Compound	Case	Theory	Remark	net Rh growth per cycle at 100 °C [atoms/nm²]
Rh thermal ALD on Rh(111) with Rh(Me-amd)(CO)2 precursor and CH3CH(CH3)OH co-reactant	doses: 10 Pa for 2 s then 100 Pa for 10 s, with 5 s purges, Me-amd: N,N'-dimethylacetamidinate	a mean-field microkinetic model on RPBE//rev-vdW-DF2 (worse than guessing on published processes)	this model missed its lab check; the model has no sink for the precursor's carbon, so any that stays limits growth; unlimited, CVD-like growth from an endless supply of gas	0.93